Q: What does LAK with a full core hole on r2SCAN geometries give for an O atom (neighbours Ga at 1.79 Å (which has 4 O), Zn at 1.96 Å (4 O), Zn at 1.99 Å (4 O)) in a-GaZnO (Ga:Zn = 1:1) (quenched, defect-free, sample ID 4, 1 eV broadening applied, energy calibrant: measured ZnO peak) (remark: not checked against measurements; a learned potential made the glass)?
A: The O K-edge absorption cross section at the 1st of 4 peaks is 0.97 Mb, the O K-edge XANES peak height (absolute cross section, 2nd of 4 peaks) is 0.89 Mb, the σ$_{abs}$ at the 3rd of 4 O K-edge peaks is 0.41 Mb and the absolute height of the 4th of 4 oxygen K-edge XAS peaks is 0.38 Mb.

Q: What does ωB97M-V/C-PCM//B3LYP-D4 give for the aqueous YF$_2$(H$_2$O)-OY(OH)$_2$(H$_2$O) + HF$_2$⁻ reaction (Y–O cleavage, Y$_2$O$_3$ cluster model) (3 additional explicit waters, etchant concentration 1 mol/L, via initial coordination of the entering group to the metal) (remark: this method missed its lab check; the change with temperature is unreliable; another path, with a much lower barrier, may be taken instead; the metal has fewer neighbors than in many solids, so may react far more easily than its film; the metal may hold too few waters; ωB97M-V's barriers on metals are below measured ones; forms with a further bridge, which can be much lower, were left out)?
A: The decadic logarithm of the Eyring–Polanyi rate per bond in s⁻¹ at 80 °C with etchant at 1 mol dm⁻³ is 8.4.

Q: What does hybrid DFT (HSE06) give for Sc$_{Mo}$ in 2H-MoSe$_2$ [No. 194] (remark: a charge may not be stable; not checked against measurements)?
A: The lowest stable charge state q is -3 e.

Q: What does optB88-vdW//rev-vdW-DF2 give for the reaction MoO2Br2* → MoOBr2* + O* on Mo(321) precovered with 7.2 CH3 per nm² (1.11 nm² cell) (remark: the same calculation in rev-vdW-DF2 missed its lab check on clean surfaces' barriers; the layer rearranges into a higher form than its reference, and a lower one may exist; the barrier may be too high, as the path starts above the reactants' lowest state; the search may have missed a lower arrangement of the layer)?
A: The E$_{TS}$ − E$_{IS}$, with the adsorbed reactant as initial state is 0.98 eV.

Task: estimate the r2SCAN+rVV10 result for tetragonal (P42/nmc) Hf$_{0.5}$Zr$_{0.5}$O$_2$ with uncompensated O vacancies on 3.12% of the O sites (epitaxially strained to the (001) plane of the polar phase at -2% biaxial strain, in its own lowest-energy orientation, single Hf$_{16}$Zr$_{16}$O$_{62}$ SQS) (remark: not checked against measurements).
Answer: minimum pseudocubic lattice parameter 4.940 Å, middle pseudocubic lattice parameter 5.142 Å and longest pseudocubic lattice parameter 5.195 Å

Task: estimate the DFT (LDA) result for Si,Sn-codoped polar orthorhombic HfO$_2$ (Pca2₁) with 6.25% Si and 6.25% Sn on the cation sites (fully relaxed, one Hf$_{28}$Si$_2$Sn$_2$O$_{64}$ SQS, uniform switching through the tetragonal P4_2/nmc structure) (remark: the same calculation in r2SCAN+rVV10 missed its lab check; the polar phase is strongly distorted; the tetragonal structure is distorted; real films switch at far lower fields).
Answer: intrinsic E$_c$ from the steepest slope of the path (forward) 11.0 MV/cm and intrinsic coercive field for backward switching, from the steepest slope of the energy path 10.9 MV/cm

Q: What does r2SCAN+rVV10 give for Fe$_{i}$ in GaAlSb$_2$ [No. 115] (ordered phase of the alloy)?
A: The QTAIM charge of the Fe atom with the defect in the +1 charge state is 0.38 e and the QTAIM charge of the Fe atom with the defect in the 0 charge state is 0.13 e.

Q: What does r2SCAN-D4/SMD//B3LYP-D4 give for the Cd(OH)(H$_2$O)$_2$-SeH + H$_2$O$_2$ reaction in water (Cd–Se bond oxidation, cluster model of CdSe) (3 additional explicit water molecules, 1 M etchant, stepwise oxidation) (remark: this method missed its lab check; the metal has fewer neighbors than in many solids, so may react far more easily than its film; the metal may hold too few waters; ωB97M-V's barriers on metals are below measured ones)?
A: The Gibbs free energy barrier at 25 °C (largest rise from the reactants or any preceding minimum) is 59.9 kJ mol⁻¹ and the decadic logarithm of the Eyring–Polanyi rate per bond in s⁻¹ at 25 °C with etchant at 1 mol dm⁻³ is 2.3.